Computed values

TaMoCo$_{2}$ (Cmmm, No. 65) / DFT-LDA / electronic density of states near the Fermi level (within about 0.2 eV): 0.902 states/eV per atom / Fermi-surface average of v$_{F}$: 4.118 10⁵ m/s
zinc-blende AlAs (F-43m), +3.6% shear strain between [001] and [110] / GFN1-xTB (tight binding) / energy difference ΔE with respect to the unstrained lattice: 3.319 meV atom⁻¹ / shear component of the stress tensor: 1.364 GPa
MgAl$_{2}$TiO$_{6}$ (R3, No. 146), uniaxially strained by -1.2% along [0001] / GW (G0W0@HSE06) / calculated smallest valence-to-conduction band gap at the same k-point: 6.502 eV
LiNi$_{7}$ (Fm$\bar{3}$m, No. 225) / DFT (PBEsol) / softest optical mode frequency at q = 0 (negative if unstable): 143.4 cm⁻¹
AgAl$_{3}$As$_{2}$Te$_{2}$ (P$\bar{4}$m2, No. 115), +0.8% isotropic strain within the (100) plane / DD-RSH-CAM / calculated smallest valence-to-conduction band gap at the same k-point: 1.786 eV
fct FePt, cell parameters taken from RuPt / vdW-DF-cx (remark: without LO-TO splitting) / maximum zone-center phonon frequency (no LO-TO splitting): 177 cm⁻¹
RuCuGaAl (F$\bar{4}$3m, No. 216), cell parameters taken from RuPdGaAl / DFT-LDA / electronic density of states near the Fermi level (within about 0.2 eV): 0.444 states/eV per atom / Fermi-surface average of v$_{F}$: 6.427 10⁵ m/s
LaAlGe (I4$_{1}$md, No. 109) / r2SCAN meta-GGA / electronic density of states near the Fermi level (within about 0.2 eV): 0.152 states/eV per atom
Ru$_{5}$Cu (P$\bar{6}$m2, No. 187) / DFT (PBEsol) / mean atomic volume: 13.1 Å^3/atom
GeSiO$_{4}$ (Cmmm, No. 65), +1% isotropic strain within the (001) plane / DFT (PBEsol) (remark: without LO-TO splitting) / maximum zone-center phonon frequency (no LO-TO splitting): 852 cm⁻¹
delta-HfN, ε = +1.6% along [111], all other strain components zero / HSE06 hybrid DFT / electronic density of states near the Fermi level (within about 0.2 eV): 0.267 states/eV per atom / Fermi-surface average of v$_{F}$: 12.16 10⁵ m/s / energy difference ΔE with respect to the unstrained lattice: 3.695 meV atom⁻¹ / axial stress under uniaxial loading (tensile positive): 6.624 GPa
K$_{2}$PdS$_{2}$ (Cmc2$_{1}$, No. 36) / HSE06 hybrid DFT / mean atomic volume: 25.1 Å^3/atom